First-principles data

Task: estimate the r2SCAN meta-GGA result for Si at the Al position (Si_Al) in cubic AlSb [#216] (q = -1, off-site relaxation to a geometry resembling Si_i + neighboring vacancy).
Answer: on-site force constant of Si along the softest direction 3.9 eV/Å², on-site force constant of Si along the intermediate principal axis 8.1 eV/Å² and on-site spring constant k_max of silicon in the direction of greatest stiffness 8.2 eV/Å²